Task: estimate the r²SCAN+rVV10 result for a surface Ge atom (bonded to 3 Ge, and to Sn of the adsorbate; level with the adsorbate-free surface's top heavy atom) beside the adsorbed product of the step Ge-H* + Sn(NMe2)4 → Ge-Sn(NMe2)3* + HNMe2 on (2×1)-reconstructed Ge(100) surface with each dimer atom capped by one H (adsorption density 0.78 nm⁻²) (remark: the product may have lower forms).
Answer: min. Ge-Ge bond distance 2.45 angstrom, longest Ge–Ge bond length 2.51 angstrom and bond length between surface Ge and adsorbate Sn 2.62 angstrom